First-principles data

* wz-AlN:Mg,Hf with 16.7% Mg and 16.7% Hf as percentages of all cation sites, (0001)-oriented film at +2% biaxial strain, single Al32Mg8Hf8N48 special quasirandom structure, monodomain: r2SCAN meta-GGA (remark: the same calculation in r2SCAN+rVV10 missed its lab check) piezoelectric constant d33,f of a clamped film (along its normal) 16.52 pm/V
* polar orthorhombic HfO2 with Ce substituting for 6.25% of the cations, (111)-oriented film, ε = -3% (biaxial), one Hf30Ce2O64 special quasirandom structure, monodomain, x1 along the long cell axis, x3 along P referenced to fluorite: r2SCAN+rVV10 (remark: not checked against measurements) piezoelectric constant d33,f of a clamped film (along its normal) -3.97 pm/V
* wz-GaN with a cation-site La concentration of 33.3%, (0001)-oriented film at +3% biaxial strain, single Ga32La16N48 special quasirandom structure, monodomain: r2SCAN+rVV10 (remark: this method missed its lab check) piezoelectric constant d33,f of a clamped film (along its normal) 5.78 pm/V
* wz-ZnO with a cation-site Mg concentration of 66.7%, (0001)-oriented film at -3% biaxial strain, single Mg32Zn16O48 special quasirandom structure, monodomain: r2SCAN meta-GGA (remark: the same calculation in r2SCAN+rVV10 missed its lab check) piezoelectric constant d33,f of a clamped film (along its normal) 4.60 pm/V
* wz-AlN:Mg,Zr with 8.33% Mg and 8.33% Zr as percentages of all cation sites, (0001)-oriented film at +2% biaxial strain, single Al40Mg4Zr4N48 special quasirandom structure, monodomain: DFT-LDA (remark: the same calculation in r2SCAN+rVV10 missed its lab check) piezoelectric constant d33,f of a clamped film (along its normal) 11.82 pm/V
* Hf0.5Zr0.5O2, polar orthorhombic phase (Pca21), (111)-oriented film, ε = -1% (biaxial), one Hf16Zr16O64 special quasirandom structure, monodomain, x1 along the long cell axis, x3 along P referenced to fluorite: r2SCAN meta-GGA (remark: not checked against measurements) piezoelectric constant d33,f of a clamped film (along its normal) -2.79 pm/V
* polar orthorhombic ZrO2 with Ce substituting for 6.25% of the cations, (001)-oriented film, ε = +2% (biaxial), one Zr30Ce2O64 special quasirandom structure, monodomain, x1 along the long cell axis, x3 along P referenced to fluorite: DFT-LDA (remark: not checked against measurements) piezoelectric constant d33,f of a clamped film (along its normal) -7.38 pm/V
* HfO2:Gd (Pca2₁, 6.25% cation-site substitution, 1.56% of O sites vacant for charge balance), (111)-oriented film, ε = +2% (biaxial), one Hf30Gd2O63 special quasirandom structure, monodomain, x1 along the long cell axis, x3 along P referenced to fluorite: DFT-LDA (remark: not checked against measurements) piezoelectric constant d33,f of a clamped film (along its normal) 0.40 pm/V
* wz-GaN with a cation-site Gd concentration of 8.33%, (0001)-oriented film at +1% biaxial strain, single Ga44Gd4N48 special quasirandom structure, monodomain: r2SCAN meta-GGA (remark: the same calculation in r2SCAN+rVV10 missed its lab check) piezoelectric constant d33,f of a clamped film (along its normal) 3.57 pm/V
* Hf0.5Zr0.5O2:Y (Pca2₁, 6.25% cation-site substitution, 1.56% of O sites vacant for charge balance), (001)-oriented film, ε = 0% (biaxial), one Hf15Zr15Y2O63 special quasirandom structure, monodomain, x1 along the long cell axis, x3 along P referenced to fluorite: r2SCAN+rVV10 (remark: not checked against measurements) piezoelectric constant d33,f of a clamped film (along its normal) -3.77 pm/V
* HfO2:Mg (Pca2₁, 3.12% cation-site substitution, 1.56% of O sites vacant for charge balance), (001)-oriented film, ε = +3% (biaxial), one Hf31MgO63 special quasirandom structure, monodomain, x1 along the long cell axis, x3 along P referenced to fluorite: r2SCAN+rVV10 (remark: not checked against measurements) piezoelectric constant d33,f of a clamped film (along its normal) -7.38 pm/V
* wz-AlN:Mg,Zr with 16.7% Mg and 16.7% Zr as percentages of all cation sites, (0001)-oriented film at +3% biaxial strain, single Al32Mg8Zr8N48 special quasirandom structure, monodomain: DFT-LDA (remark: the same calculation in r2SCAN+rVV10 missed its lab check) piezoelectric constant d33,f of a clamped film (along its normal) 27.63 pm/V